When monoclinic CrHf$_{5}$N$_{6}$ (No. 12) is calculated with SevenNet-0 (machine-learned potential) (remark: not the ground state), the lowest optical phonon at the zone centre (negative if imaginary) is 66.46 cm⁻¹. When rhombohedral AsHgKLi (No. 160) is calculated with MACE-MPA-0 (machine-learned potential), the lowest optical phonon at the zone centre (negative if imaginary) is 67.19 cm⁻¹. We ran DFT-r2SCAN on rhombohedral GaN$_{2}$Y (No. 166) and found that its lowest optical phonon at the zone centre (negative if imaginary) is 72.54 cm⁻¹. We ran PET-OMAD-S (machine-learned potential) on ZrV2C2 (R-3m) and found that its lowest optical phonon at the zone centre (negative if imaginary) is 186.7 cm⁻¹. We ran DFT-PBEsol on cubic Hg$_{3}$S$_{4}$Sn (No. 221) and found that its lowest optical phonon at the zone centre (negative if imaginary) is 40.95 cm⁻¹. We ran SevenNet-0 (machine-learned potential) on W4Ru3Co (I4/mmm) and found that its lowest optical phonon at the zone centre (negative if imaginary) is 32.69 cm⁻¹. We ran SevenNet-0 (machine-learned potential) on Hf3Si4C7 (R3m) and found that its lowest optical phonon at the zone centre (negative if imaginary) is 32.57 cm⁻¹. We ran BEEF-vdW on tetragonal Hf$_{3}$Pd$_{5}$ (No. 123) and found that its lowest optical phonon at the zone centre (negative if imaginary) is 51.48 cm⁻¹. When tetragonal Cs$_{2}$GeI$_{4}$ (No. 139) is calculated with PET-OMAD-S (machine-learned potential), the lowest optical phonon at the zone centre (negative if imaginary) is 16.01 cm⁻¹. We ran DFT-PBEsol on cubic AgSnZr$_{6}$ (No. 200) and found that its lowest optical phonon at the zone centre (negative if imaginary) is 101.6 cm⁻¹. We ran r2SCAN+D3(BJ) on triclinic C$_{10}$H$_{12}$N$_{2}$O$_{8}$S$_{2}$ (No. 2) (under 2 GPa pressure) and found that its lowest optical phonon at the zone centre (negative if imaginary) is 68.73 cm⁻¹. When cubic CoIr$_{7}$ (No. 225) is calculated with DFT-PBEsol, the lowest optical phonon at the zone centre (negative if imaginary) is 91.79 cm⁻¹. When orthorhombic Al$_{3}$IrScSn$_{2}$Y$_{2}$ (No. 38) is calculated with DFT-PBEsol, the lowest optical phonon at the zone centre (negative if imaginary) is 105.0 cm⁻¹. When monoclinic C$_{10}$H$_{8}$Br$_{2}$Fe (No. 4) (under 4 GPa pressure) is calculated with HSE06+D3(BJ), the lowest optical phonon at the zone centre (negative if imaginary) is 48.50 cm⁻¹. We ran r2SCAN+D3(BJ) on hexagonal Xe (No. 194) (under 4.5 GPa pressure) and found that its lowest optical phonon at the zone centre (negative if imaginary) is 44.57 cm⁻¹. When tetragonal K$_{2}$Se$_{4}$SnZn (No. 121) is calculated with DFT-r2SCAN, the lowest optical phonon at the zone centre (negative if imaginary) is 74.52 cm⁻¹.